First-principles data

crystal	symmetry	system	method	remark	result
CoMgGe	P4/nmm, tetragonal	+1.5% equibiaxial strain in (001)	HISS	without LO-TO splitting	maximum zone-center phonon frequency (no LO-TO splitting) 306 cm^-1
Al3Zr2	P4/m, tetragonal	-	PET-MAD-S 1.6 (machine-learned potential)	-	volume 19 Å³ per atom